Simulation summary

[r2SCAN+rVV10] Fm-3m Au(111) on Fm-3m K2Te(111) (remark: this method failed a lab check: work of separation): work of separation = 0.582 J/m²
[r2SCAN+rVV10] Pm-3m AuZn(110) on P63/mmc LiO(11-20) (remark: this method failed a lab check: work of separation): work of separation = 2.77 J/m²
[r2SCAN+rVV10] body-centered tetragonal In (101) on cubic Ge (100): shortest distance across = 2.73 Å, interface dipole = -0.414 eV
[a dielectric-dependent hybrid + spin-orbit coupling] interface of KTaO3 with Ca0.5Pb0.5SnO3 (substrate: KTaO3(001)): hole barrier from the first layer into the second = -0.776 eV, computed first layer's gap = 3.77 eV, computed second layer's gap = 3.39 eV
[r2SCAN+rVV10] P-3m1 MgCl2(0001) on Fm-3m Na2S(111): work of separation = 0.167 J/m², shortest distance across = 2.97 Å, interface dipole = -0.177 eV
[r2SCAN+rVV10] cubic LaPb3 (111) on hexagonal K3Sb (0001) (remark: this method failed a lab check: work of separation): work of separation = 0.429 J/m²
[r2SCAN+rVV10] Fm-3m Pt(110) on P-4m2 Si3Ge(112) [diamond structure (110)] (remark: this method failed a lab check: work of separation): work of separation = 4.82 J/m²
[HSE06 + spin-orbit coupling] In0.4375Ga0.5625As/In0.5Al0.5P on In0.125Al0.875As(001): electron barrier from the first layer into the second = 0.516 eV, hole barrier from the first layer into the second = 0.833 eV, computed first layer's gap = 0.764 eV, computed second layer's gap = 2.11 eV
[r2SCAN] 4H-SiC–a-Lu0.6P0.4O1.9 interface (remark: a learned potential made the glass): insulator density = 6.33 g/cm³, insulator's optical permittivity = 2.94
[r2SCAN+rVV10 with HSE06 band edges] cubic BaTe (100) deposited on tetragonal PtS (101): valence offset (film less substrate) = -0.331 eV, conduction offset (film less substrate) = 0.146 eV
[r2SCAN+rVV10] cubic YNiBi (110) on half-Heusler YPtSb (110), coincidence cell 3: work of separation = 1.75 J/m², shortest distance across = 2.69 Å, interface dipole = -0.171 eV
[r2SCAN+rVV10] cubic BaMoO3 (100) on cubic Li3Sb (100), coincidence cell 2: shortest distance across = 1.87 Å, interface dipole = 0.929 eV
[r2SCAN+rVV10 with HSE06 band edges] cubic ZrRu (110) on top of orthorhombic AlGaN2 (010) [wurtzite (10-10)], coincidence cell 3 (remark: this method failed a lab check: a barrier's change between two metals on one substrate): electron barrier = 1.84 eV, hole barrier = 2.55 eV
[r2SCAN+rVV10 with HSE06 band edges] Fm-3m MgS(100) on Immm Rb2PtS2(001): valence offset (film less substrate) = -3.07 eV, conduction offset (film less substrate) = -1.64 eV
[r2SCAN with HSE06 band edges] Sb on Ge(001): electron barrier = 0.421 eV, hole barrier = 0.232 eV
[r2SCAN+rVV10] Fm-3m RbCl(100) on Pbam Ca2SnO4(010), fit 3: work of separation = 0.770 J/m², shortest distance across = 2.63 Å, interface dipole = -0.223 eV